{"compound": "Ni3In2Bi", "space_group": "#191", "system": "+1.5% biaxial strain in the (0001) plane", "method": "GGA-PBEsol", "DOS near EF (about ±0.2 eV) [states/eV per atom]": 0.712, "E_strain [meV atom⁻¹]": 5.119, "mean in-plane normal stress in the tension-positive convention [GPa]": 3.196}
{"compound": "CdB2O4", "space_group": "I4/m", "system": "-1.2% uniaxial strain along [001]", "method": "LDA", "volume [A^3/atom]": 9.4}
{"compound": "Ta3W3Cr2", "space_group": "#71", "method": "GGA-PBEsol", "Debye characteristic temperature from elastic data [K]": 348.6}
{"compound": "ZrPtS3Se", "space_group": "Cm", "method": "r2SCAN+D3(BJ)", "formation energy from the elements [eV/atom]": -1.06}
{"compound": "C5H5Cl3Zr", "space_group": "#11", "system": "at 1.5 GPa", "method": "LDA", "computed minimum direct energy gap [eV]": 3.356}
{"compound": "SrAg3", "space_group": "R-3m", "method": "LDA", "volume [A^3/atom]": 22.9}
{"compound": "C2N4O4S3", "space_group": "#15", "method": "rVV10", "computed minimum direct energy gap [eV]": 1.549}
{"compound": "aluminium sulfide (Al2S3)", "space_group": "#15", "method": "HSE", "computed minimum direct energy gap [eV]": 2.197, "measured": "Al2S3 (α, P61): band gap 4.1 eV (300 K)"}
{"compound": "Sn2TiO4", "space_group": "P42/mbc", "system": "-1.5% uniaxial strain along [110]", "method": "mBEEF", "average electron effective mass [m_0]": 1.40}
{"compound": "AgBC4As4", "space_group": "#215", "method": "HSE", "photon energy at which the absorption coefficient reaches 10 μm⁻¹ [eV]": 3.667, "reflectivity at 589 nm [%]": 12.76, "refractive index n (λ = 589 nm)": 2.111, "imaginary part of the refractive index at 589 nm": 0.000, "refractive index n (λ = 193 nm)": 1.620, "imaginary part of the refractive index at 193 nm": 0.979}
{"compound": "Rb2Si2Se5", "space_group": "#15", "method": "N12-SX", "computed VBM–CBM gap [eV]": 3.53}
{"compound": "GaAl3N3Sb", "space_group": "#156", "method": "r2SCAN+rVV10", "DOS near EF (about ±0.2 eV) [states/eV per atom]": 0.127}